We ran r²SCAN0 on Li3P (Fm-3m) and found that its calculated band gap is 3.19 eV.
We ran PBEsol on In$_2$Ga$_2$P$_3$As (#160) ([0001] axis strained by +3%, remaining dimensions unchanged) and found that its calculated band gap is 0.00 eV.